TM gives YRuAl (P-62m) an energy of formation of -0.48 eV per atom.
DFT (r2SCAN) predicts that Ca2Mn2Ge2C (C2/m) (remark: doubtful: the run may have ended in a false, metastable or unconverged electronic or spin state) has an energy of formation of -0.39 eV per atom.
SCAN gives Ba2AuCu (Fm-3m) an energy of formation of -0.38 eV per atom.
hybrid DFT (HSE06) predicts that BaMg4Ge2Si (P4/mmm) (remark: doubtful: it includes the strain energy of another functional's geometry) has an energy of formation of -0.40 eV per atom.
DFT (r2SCAN) predicts that YBiV2O8 (I-4m2) has an energy of formation of -2.70 eV per atom.
PET-OMat-S (machine-learned potential) gives Ta2NbGeSi5 (C2) an energy of formation of -0.45 eV per atom.
hybrid DFT (HSE06) predicts that TiZr2MoN4 (P3m1) (remark: doubtful) has an energy of formation of -1.11 eV per atom.
MACE-MPA-0 (machine-learned potential) gives PdAg (P-6m2) an energy of formation of -0.05 eV per atom.